At the r2SCAN+rVV10 level, yttrium cobalt bromide (Y₆CoBr₁₀) (No. 2) shows a net magnetization of 0.1 μ_B/atom.
According to r2SCAN, the Cu_Ge defect in cadmium germanium phosphide chalcopyrite (1-in-10 replacement) has a cell parameter a of 5.731 Å, a lattice constant c of 10.87 Å, an average bond length at the dopant site (4 nearest neighbors) of 2.258 Å and an atomic volume change ΔΩ/Ω_0 of -0.660 %.
At the optB88-vdW level, Co substituting for Zn (site 2 of 3) in Zn2SiO4-V (Imma) (1 in 8) shows a total spin moment per cell of 3 Bohr magnetons and a maximum site-projected spin moment of 2.588 Bohr magnetons.
According to HSE06, the Cd_Al defect (next to 6 Al, 2 Nb and 4 Ti) in intermetallic Ti₄NbAl₅ (No. 8) (1-in-15 replacement) has a substitutional energy of 1.0 eV.
According to HSEsol, the (1 0 0) face of intermetallic Nb₂WMo₆ (No. 12) (6.1 Å slab) has a near-Fermi-level density of states (DOS, window half-width ≈ 0.2 eV) of 0.639 states/eV per atom.
According to HSEsol, the (0001) surface of Co4Ni3 (P63/m) (5.9 Å film) has a net magnetization of 1.5 μ_B/atom.
According to PBEsol, magnesium platinum aluminum germanide (Mg₃PtAl₃Ge₂) (No. 189) has an average volume per atom of 17 Å^3/atom.
According to PBEsol, Zn substituting for Al (9-fold site) in La3Cu2Al3 (P21/m) (1 in 12) has a near-Fermi-level density of states (DOS, window half-width ≈ 0.4 eV) of 0.771 states/eV per atom.
According to PET-OMAD-S (machine-learned potential), LaCsSTe (R3m) has an average volume per atom of 36 Å^3/atom.
According to PBEsol, AlGa₂PAs₂ (No. 44) has a lowest optical phonon frequency at Γ (imaginary shown as negative) of 71.38 1/cm.
At the optB88-vdW level, the In_Zn defect (site 4 of 7) in ordered Cd₀.₁₂₅Zn₀.₈₇₅S (No. 6) (1-in-14 replacement) (remark: doubtful: it includes the strain energy of another functional's geometry) shows a substitutional energy of 1.8 eV.
According to HSE06, barium strontium aluminum oxide (Ba₂SrAlO) (No. 123) has an aggregate shear-wave velocity V_S of 2.247 km s⁻¹ and an elastic-constant Debye temperature T_D of 235.7 K.
According to HSE06, the V_Hg⁰ defect (site 1 of 4) in cadmium mercury telluride (CdHg₂Te₃) (No. 156) (36-atom cell, chemical potentials of the pure elements) (remark: doubtful: it includes the strain energy of another functional's geometry) has a formation enthalpy of 2.4 eV.
At the PET-MAD-S 1.6 (machine-learned potential) level, Pb₄Si₄Ge₃C₅ (No. 44) shows an elastic-constant Debye temperature T_D of 286.1 K.
At the HSE06 level, the (1 1 0) face of gold indium antimonide (AuInSb) (No. 216) (4.7 Å slab) shows a computed bandgap energy of 0.0 eV.
According to r2SCAN, the Bᵢ⁰ defect in La₈Si₅As (No. 82) (periodic cell with 28 atoms) has a near-Fermi-level density of states (DOS, window half-width ≈ 0.4 eV) of 0.563 states/eV per atom.
According to HSEsol, CdHgZn6Te7Se (Cm) has a computed bandgap energy of 1.1 eV.
At the vdW-DF2 level, the (112̄0) face of intermetallic CoNiCuAl₂ (No. 156) (3.9 Å slab) shows a work function of 4.3 eV.
At the PBEsol level, the Fe_Co defect in intermetallic PuCo₂ (No. 227) (1-in-16 replacement) (remark: doubtful) shows a cell parameter a of 6.928 Å, an average bond length at the dopant site (6 nearest neighbors) of 2.455 Å and an atomic volume change ΔΩ/Ω_0 of 0.266 %.
At the HSE06 level, Cd8O2Se5S (P1) shows a ΔH_f of -0.8 eV per atom.
According to mBEEF, the Se_S defect in Sc₆As₃PS₂ (No. 2) (1-in-6 replacement) has a near-Fermi-level density of states (DOS, window half-width ≈ 0.4 eV) of 0.300 states/eV per atom.
At the LDA level, Hf₃PAs (No. 63) (remark: doubtful: it includes the strain energy of another functional's geometry) shows a ΔH_f of -0.9 eV per atom.
At the PBEsol level, the Nᵢ⁰ defect in lanthanum rhodium aluminum germanide (La₃RhAl₃Ge₂) (No. 157) (periodic cell with 27 atoms) shows a near-Fermi-level density of states (DOS, window half-width ≈ 0.4 eV) of 0.468 states/eV per atom.
At the LDA level, intermetallic LaYGa₂Al₂ (No. 164) (remark: doubtful: it includes the strain energy of another functional's geometry) shows a ΔH_f of -0.6 eV per atom.